Computed values

Within DFT-HSE06, X1-Er₂SiO₅ (remark: 4f levels left out) is found to have a calculated Eg^dir of 6.73 eV and a calculated band gap with SOC of 6.51 eV.
Rb3In2As2 (space group Immm) was studied in r²SCAN+rVV10, where its bulk modulus equals 23 GPa.